Computed values

HSE06 gives Cs2ScAlS4 [C2] a calculated least direct gap of 4.07 eV.